Simulation summary

Cs2GaTiCl6 in Immm was studied in r2SCAN+U+rVV10, where its electron effective mass equals 35.00 m_e.

Ag1 Cl6 In1 Rb2 in R-3 was studied in r2SCAN+rVV10, where its electron effective mass equals 0.37 m_e.

Fe1 O6 V2 in C2/c was studied in r2SCAN+U, where its electron effective mass equals 8.50 m_e.

Within r2SCAN+U+rVV10, Cl6 K1 Mn1 V1 in P312 is found to have an electron effective mass of 4.80 m_e.

Within DFT (r2SCAN), MnHC2O3 in P21/c is found to have an electron effective mass of 4.00 m_e.

Within DFT (r2SCAN), Cs2H2As2O7 in C2/c is found to have an electron effective mass of 0.55 m_e.

C19H13N in P-1 was studied in r2SCAN+rVV10, where its electron effective mass equals 3.20 m_e.

Within r2SCAN+U, As2 Hf1 Mn1 O8 in I-4m2 is found to have an electron effective mass of 0.45 m_e.

Ac1 H2 N1 O5 in P21 was studied in r2SCAN+rVV10, where its electron effective mass equals 7.20 m_e.

Ga1 Na1 S1 Se1 in Cc was studied in r2SCAN+rVV10, where its electron effective mass equals 0.28 m_e.

Within DFT (r2SCAN), ordered Cs0.5Rb0.5C in Pnma is found to have an electron effective mass of 1.40 m_e.

Within r2SCAN+rVV10, Cl4 F2 In2 Np1 in C2/m is found to have an electron effective mass of 25.00 m_e.

TlF in Pbcm was studied in r2SCAN+rVV10, where its electron effective mass equals 0.37 m_e.

Within DFT (r2SCAN), Cs3 O9 Pb1 Pu2 in Cm is found to have an electron effective mass of 7.50 m_e.

Within DFT (r2SCAN), O8 Sn1 Zr3 in P-43m is found to have an electron effective mass of 2.00 m_e.

Fe1 O7 P2 Zn1 in P21/c was studied in r2SCAN+U, where its electron effective mass equals 6.30 m_e.